Simulation summary

According to HSE06 on r²SCAN geometries, an O atom (bonded to 2 In and 1 Ga; 2.83 Å from the defect) at an O vacancy holding one H (charge -1; as H on metal; the missing O was bonded to 1 In, 2 Ga and 1 Zn; nearest metals Zn at 1.5 Å, Ga at 1.8 Å, Ga at 2.1 Å, Zn at 2.6 Å and In at 3.6 Å) in amorphous In-Ga-Zn oxide (In:Ga:Zn = 2:3:1) (remark: such values missed their lab check; a learned potential made the glass; metals trap two of the electrons, and in HSE06 such forms are almost never as stable as charge +1) has a NQCC C_Q for ¹⁷O of 5.87 MHz.